Calculated properties

At the hybrid DFT (HSE06) level, monoclinic BiBO3 (P21/c) shows a calculated E_g (direct) of 4.46 eV and a calculated E_g (with SOC) of 3.87 eV.